DFT-r2SCAN run on SrTiPd2Bi2 in No. 122, (0 0 1) facet finished: surface formation energy = 0.6 J/m2
r²SCAN+rVV10 run on ZnIn3N4 in No. 215, (1 1 1) facet finished: surface formation energy = 1.8 J/m2
DFT-r2SCAN run on MnNi4Al2Si in R-3m, (0001) surface finished: surface formation energy = 1.8 J/m2
DFT-r2SCAN run on Bi4Sc2In6Ga4O21 in No. 8, (0 1 0) facet finished: surface formation energy = 1.0 J/m2
DFT-PBEsol run on La2Si2N4S in No. 4, (2 0 1) facet finished: surface formation energy = 1.1 J/m2
DFT-r2SCAN run on LaAlO3 in No. 74, (2 1 1) facet finished: surface formation energy = 1.6 J/m2
DFT-r2SCAN run on Al2SiTe in I-42d, (211) surface finished: surface formation energy = 0.8 J/m2
DFT-r2SCAN run on CsAlSn4Ge in No. 119, (2 1 1) facet finished: surface formation energy = 0.5 J/m2
DFT-r2SCAN run on HfTa8MoGa2 in Cccm, (021) surface finished: surface formation energy = 2.4 J/m2
DFT-r2SCAN run on ScTi3B6C in No. 160, (01-18) facet finished: surface formation energy = 3.1 J/m2
DFT-r2SCAN run on LaPt4Ag in F-43m, (110) surface finished: surface formation energy = 1.6 J/m2
DFT-PBEsol run on Nb6InSb in No. 200, (2 1 0) facet finished: surface formation energy = 2.1 J/m2